First-principles data

Crystal & Symmetry & System & Method & Distance from Cd to its nearest atom (at the core, charge -1) [Å] & Löwdin charge of Cd (at the core, charge -1) [e] & Distance of its best site from the core's centre (charge -1) [Å] & Excess Voronoi volume of its best site in the clean core (charge -1) [%] \\
\hline
AlSb & F-43m & Cd substituting for Al at the Al core of a 90° Shockley partial, Burgers vector 1/6⟨112⟩, line along ⟨110⟩, glide plane (111), core structure: glide set, with the double-period reconstruction, one defect per 17.5 Å of line & r²SCAN & 2.81 & 1.19 & 3.4 & 5.9 \\